First-principles data

| Compound | Case | Functional | Remark | Result |
|---|---|---|---|---|
| excess Mo atom in non-crystalline As₂Se₃ | charge +4, mean over cells' lowest sites | DFT (r2SCAN) | a learned potential made the glass; the guest binds to a flaw of the glass in some cells | Bader charge of Mo 1.17 e; net spin magnetization 0.0 Bohr magnetons |
| excess Mo atom in non-crystalline Al₃O₃N | charge 0, mean over cells | DFT (r2SCAN) | a learned potential made the glass; an electronic state is unsure | Mo Bader charge, transition-state configuration of migration 0.19 e; total magnetisation at the diffusion saddle point 4 Bohr magnetons; dNN(Mo) at the migration transition state 2.15 angstrom; network deformation energy of the glass in the activated state of the diffusion hop 3.89 eV |